Simulation summary

| Compound | Symmetry | Functional | Remark | Formation energy [eV atom⁻¹] | measured |
|---|---|---|---|---|---|
| Nb6Ga2C | P4/mmm | HSE06 | - | -0.3 | - |
| Ca2O2BrCl2 | C2/m | optB86b-vdW | doubtful: it includes the strain energy of another functional's geometry | -2.1 | - |
| CsCl-type CsI | - | RPA@r²SCAN | - | -1.9 | formation enthalpy -346.6 kJ/mol, or -1.796 eV/atom (B2, 298.15 K) |
| ordered Ta0.5Nb0.5Ru | Imma | r2SCAN | - | -0.3 | - |
| Na2Li2TiO4 | C2/m | r2SCAN | - | -2.5 | - |
| CdSbP | I212121 | r2SCAN | - | -0.1 | - |
| MgAl2Se4 | I-42m | r²SCAN+D3(BJ) | - | -1.1 | - |
| Y4S | R-3m | MACE-MPA-0 (machine-learned potential) | - | -0.8 | - |
| AlGeP | R3m | optB88-vdW | doubtful: it includes the strain energy of another functional's geometry | -0.4 | - |
| CsAlSbH | R3m | r2SCAN | - | -0.5 | - |
| LiYSeTe | R3m | PET-MAD-S 1.6 (machine-learned potential) | - | -1.8 | - |
| CoGaGe | F-43m | PBEsol | - | -0.2 | - |
| TiCu4Al | Cmmm | TM | doubtful: it includes the strain energy of another functional's geometry | -0.2 | - |
| ordered K0.5Na0.5SnBi | P4mm | vdW-DF2 | - | -0.2 | - |
| Ag2PbTe3 | Imm2 | HSE06 | - | -0.1 | - |
| Ti2NbV2Fe | C2/m | PET-OMat-S (machine-learned potential) | - | -0.1 | - |
| AgLaZnIn2 | I-4m2 | PET-MAD-S 1.6 (machine-learned potential) | - | -0.4 | - |
| TaW3Mo4 | Pmmm | LDA | - | -0.1 | - |
| LaYCu2 | Fm-3m | WC | doubtful: it includes the strain energy of another functional's geometry | -0.1 | - |
| HfV2WN4 | Pmm2 | optB88-vdW | doubtful: it includes the strain energy of another functional's geometry | -1.3 | - |
| Ag2PbSiS2Se2 | Fmm2 | PBEsol | - | -0.4 | - |
| Cu3S2Se | R3m | SevenNet-0 (machine-learned potential) | - | -0.2 | - |
| Hg3WN4 | I-42m | HSE06 | doubtful: it includes the strain energy of another functional's geometry | 0.6 | - |
| ordered SnSe1.5S0.5 | C2 | PBEsol | - | -0.3 | - |